DFT results

tetragonal copper indium germanide (Cu9In2Ge) (P4/mmm, no. 123), (110) biaxial strain, ε = +1%
functional: HSE
computed band gap: 0.00 eV

LiLa2FeO6 (R-3), -3% biaxial strain in the (11-20) plane, other dimensions held
functional: HSE
remark: not the ground state
computed band gap: 2.42 eV

HfZr2Ga4 (Immm)
functional: HSE
computed band gap: 0.00 eV

trigonal HfZrSi2C4 (P3m1, no. 156), (0001) biaxial strain, ε = +3%
functional: LDA
computed band gap: 0.99 eV